According to MACE-MPA-0 (machine-learned potential), V₂WHf₂C₅ (space group R3̄m, rhombohedral) has an arithmetic mean of the Voigt and Reuss shear moduli of 177.3 GPa, a VRH Young's modulus of 448.3 GPa, a stiffness matrix element C11 of 551.8 GPa, a stiffness matrix element C12 of 190.5 GPa, a stiffness matrix element C13 of 224.8 GPa and a stiffness matrix element C33 of 475.4 GPa.

According to r²SCAN, ordered Hf₀.₆Zr₀.₄N (space group R3̄m, rhombohedral) (at 12 GPa) has an average volume per atom of 11 Å³/atom.